Calculated properties

formula	symmetry	system	method	remark	mean distance to the nearest neighbour [Å]	distance between the film's outermost nuclei [Å]	shortest distance between two atoms [Å]
CoMnBaP2(100) surface	I-4m2	5.7 Å thick film	r²SCAN	doubtful	2.413	4.574	2.117
Cr4AlGeC2	P-6m2	(11-20) surface, 7.1 Å film	r²SCAN	doubtful	2.091	6.001	1.909
GaPd5Pt6(001) surface	Immm	5.8 Å thick film	r²SCAN	-	2.692	4.048	2.641
AlIn2As2Sb(100) surface	I-4m2	6.5 Å thick film	HSE06	-	2.590	5.178	2.448
Ba4SrZn5	P4/mmm	(101) surface, 11.6 Å film	r²SCAN	-	3.282	10.91	2.654
ordered GaP0.2As0.6Sb0.2(11-20) surface	R3m	8.1 Å thick film	r²SCAN	-	2.427	7.249	2.318
Fr4OCl2(100) surface	I4/mmm	11.6 Å thick film	HSE06	-	3.037	9.656	2.679
Ag2K2GeSe4(010) surface	Fddd	10.2 Å thick film	HSE06	-	2.600	9.843	2.344